Computed values

| compound | space group | method | result |
|---|---|---|---|
| SrCaTe2 | R3m | PBEsol | lowest optical phonon frequency at Γ (imaginary shown as negative) 78.79 cm^-1; average lattice thermal conductivity at 300 K 3.500 W/(m K); phonon thermal conductivity perpendicular to the c-axis at 300 K 3.442 W/(m K); lattice thermal conductivity κL along c at 300 K 3.618 W/(m K); directionally averaged lattice thermal conductivity at 300 K without isotope scattering 3.570 W/(m K) |
| Eu10MgCd | I4/mmm | MACE-MPA-0 (machine-learned potential) | Voigt–Reuss–Hill shear modulus 12.06 GPa; VRH Young's modulus 28.50 GPa; C11 31.20 GPa; C12 5.44 GPa; C13 11.32 GPa; C33 17.82 GPa |